First-principles data

RPBE predicts that Cl diffusion along the Σ13 (320)[001] symmetric tilt grain boundary in fcc Cu (remark: the same calculation in r2SCAN missed its lab check; may depend on the cell's width) has a chlorine interstitial or interstitialcy migration barrier in the [001] direction of 0.73 eV and a chlorine interstitial or interstitialcy migration barrier in the [2-30] direction of 1.17 eV.